Simulation summary

DFT-HSE06 gives GeSi₂ (space group P3̄m1, trigonal) (biaxially strained by +2.4% in the (0001) plane) a computed band gap of 0.7 eV.